Calculated properties

orthorhombic Cd<sub>4</sub>Zn<sub>3</sub>S<sub>7</sub> [Imm2], Sb dopant on a S site (site 4 of 7), 1/14 substitution by GGA-PBEsol => calculated largest E<sub>g</sub> near the Fermi energy 0.502 eV, calculated energy gap between occupied and unoccupied states 0.000 eV
orthorhombic Zn<sub>2</sub>Cl<sub>3</sub>Br [Pmm2] by PBEsol+SOC => calculated largest E<sub>g</sub> near the Fermi energy 2.856 eV, calculated energy gap between occupied and unoccupied states 2.856 eV